BiBr₆CsGe (space group P312), S substitutional on Br (S_Br), 1 of 18 replaced by PBEsol => unit-cell parameter a 7.200 angstrom, c-axis length 7.982 angstrom, mean distance between the dopant and its 2 nearest neighbours 2.427 angstrom, ΔV_atom/V_atom -2.240 %
MgHg3Te4 (space group P-43m), Ag substituting for Hg, 1 in 12 by r2SCAN => unit-cell parameter a 6.525 angstrom, mean distance between the dopant and its 4 nearest neighbours 2.770 angstrom, ΔV_atom/V_atom -0.881 %
CdHg₅STe₅ (space group Cm), Zn substitutional on Hg (Zn_Hg) (site 5 of 5), 1 of 15 replaced by r2SCAN => unit-cell parameter a 15.11 angstrom, cell parameter along the b axis 4.551 angstrom, c-axis length 12.84 angstrom, mean distance between the dopant and its 4 nearest neighbours 2.655 angstrom, ΔV_atom/V_atom -1.217 %
Au₇Sb₃ (gold antimonide) (space group C2/m), Bi substitutional on Sb (Bi_Sb) (10-fold site), 8.33% Bi substitution by PBEsol => unit-cell parameter a 19.82 angstrom, cell parameter along the b axis 3.703 angstrom, c-axis length 5.703 angstrom, mean distance between the dopant and its 10 nearest neighbours 3.007 angstrom, ΔV_atom/V_atom 0.513 %
AsCu₃S₄ (space group P-43m) by r2SCAN => unit-cell parameter a 5.257 angstrom
S₂Se₂SnZr (space group P3m1), Sb substitutional on S (Sb_S) (next to 3 Zr), 1 of 8 replaced by r2SCAN+D3(BJ) => unit-cell parameter a 3.758 angstrom, c-axis length 11.90 angstrom, mean distance between the dopant and its 3 nearest neighbours 2.916 angstrom, ΔV_atom/V_atom -0.306 %
6R-S₂Ta by r2SCAN+D3(BJ) => unit-cell parameter a 3.340 angstrom, c-axis length 35.83 angstrom [experiment: a = 3.34 Å (6R)]
Sc₄BiS₃ (scandium bismuth sulfide) (space group Pmmm) by r2SCAN => unit-cell parameter a 3.801 angstrom, cell parameter along the b axis 5.492 angstrom, c-axis length 7.741 angstrom, ρ_calc 4.984 g/cm3, mean nearest-neighbour distance 2.644 angstrom, mean S–neighbor distance (6 nearest neighbors) 2.687 angstrom
PbTi₃O₇ (lead titanium oxide) (space group P2₁/m) by HSE06 => unit-cell parameter a 6.598 angstrom, cell parameter along the b axis 3.793 angstrom, c-axis length 10.76 angstrom
AuCoS₂ (gold cobalt sulfide) (space group P2/c) by r2SCAN => unit-cell parameter a 6.784 angstrom, cell parameter along the b axis 3.362 angstrom, c-axis length 5.880 angstrom
Ba₃W₂O₉ (barium tungsten oxide) (space group R-3m) by HSE06 => unit-cell parameter a 5.731 angstrom, c-axis length 20.94 angstrom
Mg6In2N (space group P4/mmm) by r2SCAN => unit-cell parameter a 4.384 angstrom, c-axis length 8.944 angstrom
HfPdCu (space group I4mm) by r2SCAN => unit-cell parameter a 3.379 angstrom, c-axis length 8.358 angstrom, ρ_calc 12.13 g/cm3, mean nearest-neighbour distance 2.764 angstrom, separation of the closest pair of atoms 2.763 angstrom
Fe5Ge3 (space group C2/c), Mo substituting for Fe (site 1 of 3), 1 in 20 by r2SCAN => unit-cell parameter a 10.90 angstrom, cell parameter along the b axis 6.930 angstrom, c-axis length 6.432 angstrom, mean distance between the dopant and its 12 nearest neighbours 2.666 angstrom, ΔV_atom/V_atom 1.258 %
tetragonal scheelite BiO₄V by r2SCAN => unit-cell parameter a 5.121 angstrom, c-axis length 11.62 angstrom, ρ_calc 7.058 g/cm3, mean nearest-neighbour distance 1.841 angstrom, mean V–neighbor distance (4 nearest neighbors) 1.723 angstrom [experiment: a = 5.147, c = 11.722 Å (tetragonal scheelite type); BiO4V (pucherite, Pbcn): density = 6.69 g/cm³]
BeCdSe₂ (beryllium cadmium selenide) (space group Pna2₁), I substitutional on Se (I_Se) (site 1 of 2), 1 of 16 replaced by r2SCAN => unit-cell parameter a 6.776 angstrom, cell parameter along the b axis 8.130 angstrom, c-axis length 6.619 angstrom, mean distance between the dopant and its 2 nearest neighbours 2.576 angstrom, ΔV_atom/V_atom 2.525 %